{"compound": "Ru3 Si1 Zr2", "space_group": "P-3m1", "method": "SCAN+rVV10", "ΔH_mix relative to RuSi (Pm-3m) and RuZr (Pm-3m) [meV atom⁻¹]": -1.142}